DFT results

| Crystal | Symmetry | System | Method | Remark | Result |
|---|---|---|---|---|---|
| wurtzite gallium(III) nitride | P6_3mc | Zn_Ga–Be_Ga, spin state with total moment 0 μB for defect charge 0 and 1 μB for defect charge -1 | HISS | one charge is never the lowest (negative U); a lower electronic state was found; the carrier changes its orbital on the way; one vibration describes it poorly; from an extrapolated curve; such barriers missed their lab check, and real ones can be far lower | electron capture barrier Eb (classical, CCD, initial charge state q = 0) 0.12 eV |
| one Zr solute atom at a top-plane substitutional site of the Mo(321) stepped surface | - | - | RPBE on rescaled rev-vdW-DF2 geometries | the same calculation in rev-vdW-DF2 missed its lab check on pure metals | formation energy of substitutional Zr on the Mo site (referenced to the elemental solids) -0.98 eV; energy of segregation from the corresponding site 4.0 Å deep to this site (negative if favorable) -0.83 eV |